Simulation summary

Crystal  Functional  Remark  Thermochemical threshold at 0 K [eV]
the gas-phase dissociative electron attachment e⁻ + SbMe2(iPr) → SbMe(iPr) + CH3⁻  ωB97M-V//ωB97X-D3(BJ)  not checked against measurements  2.49